DFT results

We ran r²SCAN on chalcopyrite ZnGeP₂ (I4̄2d) and found that its E_f is -0.29 eV/atom. As measured, it has a formation enthalpy of -96.7 kJ/mol, or -0.251 eV/atom. When ZrTa3C4 (I4/mmm) is calculated with r²SCAN, the E_f is -0.78 eV/atom. When brookite TiO2 (Pbca) is calculated with r²SCAN, the E_f is -3.32 eV/atom. Experiment gives TiO2 (Pbca) a formation enthalpy of -941.8 kJ/mol (brookite, 298 K). When a random alloy of Cu2SiSe1.5S1.5 (Cc) is calculated with r²SCAN, the E_f is -0.44 eV/atom. We ran r²SCAN on ScTiN2 (R-3m) and found that its E_f is -2.06 eV/atom. When a disordered solid solution of Ge₀.₉₇₃C₀.₀₂₇ (Fd3̄m) is calculated with r²SCAN, the E_f is 0.07 eV/atom. When a disordered solid solution of CaV₀.₈₇₅Sn₀.₁₂₅O₃ (Pnma) is calculated with r2SCAN+U, the E_f is -2.89 eV/atom. When a disordered solid solution of AlSbP (P content 10.9%) (F4̄3m) is calculated with r2SCAN+rVV10, the E_f is -0.27 eV/atom.